DFT results

[PET-MAD-S 1.6 (machine-learned potential)] Sr2HfTiO6 in Fm-3m, +1.6% biaxial strain in the (001) plane: mean atomic volume = 13 Å³ per atom
[DFT (LDA)] GeSi11 in P-4m2, +2.4% biaxial strain in the (001) plane (remark: doubtful: the gap is so narrow that the bands may be crossed or inverted): calculated energy gap = 0.1 eV
[vdW-DF-cx] HfTiSi2 in Cmmm: formation energy per atom = -0.5 eV atom⁻¹
[DFT (LDA)] Mg2SnGeO4 in Cm, -3% uniaxial strain along [100]: electron band mass = 2.16 m0